compound; space group; system; measured; theory; remark; result
TiRhGe; No. 194; -; -; r2SCAN+D3(BJ); -; atomic volume 14.4 Å³ per atom
LiCrSe2; -; slab cut parallel to the (11-20) plane, ~7 Å slab cut parallel to the {110} planes of the cubic parent structure; -; DFT (r2SCAN); -; E_vac − E_CBM 4.65 eV
WMoSi2; No. 99; neutral point defect Mo_W, 32-atom host supercell; -; DFT-PBEsol; -; N(E) within ~0.4 eV of EF 0.328 states/eV per atom
TiHfCN; P4/mmm; (110) surface, 4.4 Å film; -; DFT-PBEsol; -; N(E) within ~0.2 eV of EF 0.325 states/eV per atom
Hf3N4; No. 166; -; "Hf3N4 (cubic Th3P4 type, I-43d): band gap 1.8 eV (nearly direct; spectroscopy combined with theory, soft X-ray spectroscopy)"; mTASK; -; calculated band gap 1.98 eV
BiSO3F(100) slab; No. 11; thickness t = 9.1 Å; -; hybrid DFT (HSE06); -; ionization potential 7.59 eV
Au2Cu3Al2; -; slab cut parallel to the (001) plane, thickness: approx. 13 Å, indexing: ordered cell, substitution: Ga for outermost Al; -; DFT (r2SCAN); -; calculated band gap 0.00 eV
ZrFe4Si2(100) slab; No. 136; thickness t = 10.3 Å; -; DFT (LDA); -; "N(E) within ~0.2 eV of EF 0.876 states/eV per atom; degree of spin polarisation around EF -11.40 %; largest single-site spin moment (m_max) 2.249 Bohr magnetons"
MgBe2Se3(010) slab; No. 9; thickness t = 17.3 Å; -; DFT (LDA); doubtful: it includes the strain energy of another functional's geometry; specific surface energy 0.62 J/m2
ZnTe; No. 166; neutral point defect V_Zn, 28-atom host supercell; -; r2SCAN+D3(BJ); doubtful: the moment doesn't fit the electron count, so bands are partly filled on this k-mesh; "net magnetic moment of the simulation cell (spin only) 0.745 Bohr magnetons; largest single-site spin moment (m_max) 0.072 Bohr magnetons"
Ti8ZnSb2; No. 2; neutral point defect V_Ti (site 2 of 4), 33-atom cell, μi = μi(pure element); -; DFT (r2SCAN); -; ΔEf 1.62 eV
CaLa2P(11-20) slab; No. 166; thickness t = 6.0 Å; -; HISS+SOC; doubtful: it includes the strain energy of another functional's geometry; specific surface energy 0.81 J/m2
CaV2O6; No. 15; -; -; r2SCAN+D3(BJ); -; atomic volume 15.6 Å³ per atom
TiPtAl; P63/mmc; neutral Al-on-Ti antisite, 36-atom cell, from the pure elements; -; OFR2; doubtful: it includes the strain energy of another functional's geometry; ΔEf 0.52 eV
WMoSe3Te; No. 164; point defect In_W, In doping level: 16.7%; -; hybrid DFT (HSE06); doubtful: the moment doesn't fit the electron count, so bands are partly filled on this k-mesh; "net magnetic moment of the simulation cell (spin only) 1.222 Bohr magnetons; largest single-site spin moment (m_max) 0.242 Bohr magnetons"
Co2HfSi2; No. 139; point defect Sr_Hf, on 1 of 5 sublattice sites; -; DFT-PBEsol; -; N(E) within ~0.4 eV of EF 0.565 states/eV per atom
InGa3Te3Se; No. 156; point defect As_Se, on 1 of 4 sublattice sites; -; DFT (LDA); doubtful: it includes the strain energy of another functional's geometry; ΔE_sub 1.20 eV
In4P3As; No. 24; point defect S_As, on 1 of 4 sublattice sites; -; DFT (r2SCAN); -; ΔE_sub 0.20 eV
In2AlGaSe6; No. 1; -; -; DFT (r2SCAN); -; "hole effective mass mh* harmonically averaged over directions 0.454 m₀; polycrystalline shear modulus in the Voigt-Reuss-Hill approximation 17.25 GPa; E_VRH 43.39 GPa; energy of mixing ΔE_mix (reference states: InGaSe3 and InAlSe3, both in space group Cc) 0.443 meV per atom; Hill-averaged Poisson ratio 0.258; longitudinal wave speed cL in a polycrystal 3.308 km s⁻¹"
Hf4CuZn; P4/mcc; (101) surface, 7.9 Å film; -; DFT (r2SCAN); -; work function Φ 3.81 eV
BaRhCu2(11-20) slab; No. 166; thickness t = 6.4 Å; -; DFT-PBEsol; -; specific surface energy 1.22 J/m2
Cd2SnS4; No. 121; -; -; hybrid DFT (HSE06); -; "ρ_calc 4.118 g/cc; mean nearest-neighbour distance 2.442 angstrom; average distance between S and its 3 nearest neighbours 2.502 angstrom"
WMo2S3Te3; No. 8; atomically thin sheet, 1L nanosheet; -; rVV10; -; hole effective mass mh* harmonically averaged over directions 4.681 m₀
ScSeS; P-1; (100) surface, 14.9 Å film; -; hybrid DFT (HSE06); -; calculated band gap 1.60 eV